Computed values

When a neutral Pd interstitial in BaPdSbO6 (P312) (27-atom cell) is calculated with DFT-r2SCAN, the mean density of states in a window of roughly ±0.4 eV centred on E<sub>F</sub> is 0.102 states/eV per atom.
When Y6RhZn5 (C2/m) is calculated with DFT-r2SCAN, the mean density of states in a window of roughly ±0.4 eV centred on E<sub>F</sub> is 0.614 states/eV per atom.
We ran DFT (LDA) on a neutral Ga-on-Zr antisite (Ga<sub>Zr</sub>) in tetragonal GaZr<sub>2</sub>Sb<sub>3</sub> (P-4m2, #115) (24 atoms/cell) and found that its mean density of states in a window of roughly ±0.4 eV centred on E<sub>F</sub> is 0.506 states/eV per atom.
We ran DFT-r2SCAN on a Cr atom occupying a Fe lattice site (Cr<sub>Fe</sub>) in monoclinic Ni<sub>5</sub>Pt<sub>2</sub>Fe<sub>2</sub>Mn (C2/m, #12) (site fraction 1/6) and found that its mean density of states in a window of roughly ±0.4 eV centred on E<sub>F</sub> is 0.669 states/eV per atom, its spin polarisation near the Fermi level is -24.00 %, its M<sub>tot</sub> per cell is 41.57 Bohr magnetons and its maximum spin magnetic moment on a single atom is 3.635 Bohr magnetons.
We ran DFT-PBEsol on tetragonal Zn<sub>4</sub>Rh<sub>5</sub>Mg (P4/mmm, #123) (remark: doubtful: the average over energy may be far from the value at the Fermi level itself, and can even change the other way) and found that its mean density of states in a window of roughly ±0.4 eV centred on E<sub>F</sub> is 0.863 states/eV per atom.
We ran DFT-HSE06 on an Ag atom occupying a Rh lattice site (Ag<sub>Rh</sub>) (site 2 of 3) in tetragonal Pt<sub>4</sub>Rh<sub>5</sub>Ir (P4/mmm, #123) (doped with 20% silver) and found that its mean density of states in a window of roughly ±0.4 eV centred on E<sub>F</sub> is 0.792 states/eV per atom.
We ran DFT-HSE06 on a neutral Pt-on-Mg antisite in MgScPtCu (F-43m) (32-atom cell) and found that its mean density of states in a window of roughly ±0.4 eV centred on E<sub>F</sub> is 0.450 states/eV per atom.
When a neutral Cu-on-Pd antisite (Cu<sub>Pd</sub>) (site 5 of 5) in tetragonal CuPd<sub>14</sub>Ta (P4/mmm, #123) (32 atoms/cell) is calculated with DFT-r2SCAN, the mean density of states in a window of roughly ±0.4 eV centred on E<sub>F</sub> is 0.889 states/eV per atom.
When trigonal Sn<sub>2</sub>NbBa<sub>3</sub>O<sub>9</sub> (P-3m1, #164) is calculated with DFT-HSE06, the mean density of states in a window of roughly ±0.4 eV centred on E<sub>F</sub> is 0.133 states/eV per atom.
When a neutral Zn-on-Sn antisite in PtCuZn3Sn2 (P63/mmc) (42-atom cell) is calculated with r²SCAN+rVV10, the mean density of states in a window of roughly ±0.4 eV centred on E<sub>F</sub> is 0.239 states/eV per atom.
When a Cu atom occupying a Ni lattice site (Cu<sub>Ni</sub>) in orthorhombic NiMgSi (Pnma, #62) (site fraction 1/8) is calculated with DFT (LDA), the mean density of states in a window of roughly ±0.4 eV centred on E<sub>F</sub> is 0.362 states/eV per atom.
We ran DFT-HSE06 on tetragonal GaZnAg<sub>6</sub> (P4/mmm, #123) and found that its mean density of states in a window of roughly ±0.4 eV centred on E<sub>F</sub> is 0.245 states/eV per atom.
When an In atom occupying a Pd lattice site (In<sub>Pd</sub>) (next to 3 Ga and 6 La) in hexagonal GaPdLa (P-62m, #189) (doped with 11.1% indium) is calculated with HISS, the mean density of states in a window of roughly ±0.4 eV centred on E<sub>F</sub> is 0.477 states/eV per atom.
When Pt substituting for Pd in Ca3Pd4Al4 (I-42m) (1 in 12) is calculated with SCAN+rVV10, the mean density of states in a window of roughly ±0.4 eV centred on E<sub>F</sub> is 0.457 states/eV per atom.
When tetragonal Sn<sub>6</sub>Ni<sub>4</sub>Ca (I-42m, #121) is calculated with DFT-PBEsol, the mean density of states in a window of roughly ±0.4 eV centred on E<sub>F</sub> is 0.537 states/eV per atom.
When a sheet of CuCN2 (Cmcm) (2 layers) is calculated with rMS-RPBEl (remark: doubtful), the mean density of states in a window of roughly ±0.4 eV centred on E<sub>F</sub> is 0.201 states/eV per atom.